We ran MS-B86bl on RhAl5 (I4/mcm) and found that its electronic DOS in a window of about ±0.4 eV centered on the Fermi energy is 0.311 states/eV per atom.
We ran MACE-MPA-0 (machine-learned potential) on VW3B8 (P6/mmm) and found that its bulk modulus B is 285 GPa.
We ran SCAN+rVV10 on K2PtSb2 (Cmcm) (remark: doubtful: it includes the strain energy of another functional's geometry) and found that its formation energy per atom is -0.54 eV per atom.
When the (10-10) ZrRh3Zn2 surface (P-3m1) (film thickness 3.8 Å) is calculated with GGA-PBEsol (remark: doubtful), the electronic DOS in a window of about ±0.2 eV centered on the Fermi energy is 0.805 states/eV per atom.
We ran r²SCAN on a neutral Se vacancy defect (next to 1 Cd, 2 Mg and 1 Zn) in ordered Mg0.5Cd0.25Zn0.25Se (Cm) (vs. pure elements, 32 atoms/cell) and found that its defect formation enthalpy ΔH_f is 3.75 eV.
We ran r²SCAN on a neutral O interstitial in K2Pb2O3 (I213) (28-atom cell) and found that its maximum displacement of a host atom from its unrelaxed position is 0.321 Å.
We ran HSE on a neutral Te vacancy defect (site 2 of 2) in ordered W0.5Mo0.5STe (P-3m1) (48-atom simulation cell) and found that its calculated energy gap between occupied and unoccupied states is 0.000 eV.
When a neutral Ti vacancy (site 1 of 3) in Ti3Ta2NbRu6 (P4mm) (24-atom cell, from the pure elements) is calculated with WC (remark: doubtful: it includes the strain energy of another functional's geometry), the defect formation enthalpy ΔH_f is 2.48 eV.